Compound	Symmetry	System	Method	Remark	Result
Ga3N8V3	Pm	under uniaxial strain of +3% in the [001] direction	DFT (PBEsol)	-	computed band gap 0.6 eV
MgSe3Ti	P4mm	-	vdW-DF-C09	-	computed band gap 0.3 eV
GeSi	P-6m2	under biaxial strain of -0.5% in the (10-10) plane	Tersoff (force field)	-	energy relative to the unstrained cell 0.626 meV/atom; mean in-plane stress, positive in tension -0.949 GPa
GeZr2SiO8	Imm2	-	DFT (PBE)	-	energy relative to the Cmm2 order with 60% unlike pairs -0.053 meV/atom
CNZr2	P4/mmm	shear strain of +3.6% between the [110] and [001] directions	MS2	-	density of states within about 0.4 eV of the Fermi level 0.251 states/eV per atom; energy relative to the unstrained cell 8.205 meV/atom; shear stress 5.822 GPa
EuCd2Sb2	P-3m1	at 6 GPa	DFT (PBE)	doubtful	density of states within about 0.2 eV of the Fermi level 0.237 states/eV per atom; spin polarisation near the Fermi level 78.40 %
Al3C5Hf3	P6_3/mmc	-	PET-OMAD-S (machine-learned potential)	-	energy of formation -0.6 eV per atom
PtSbSr	P-6m2	under biaxial strain of +1.5% in the (0001) plane	DFT (PBEsol)	without LO-TO splitting	top optical phonon 175 cm⁻¹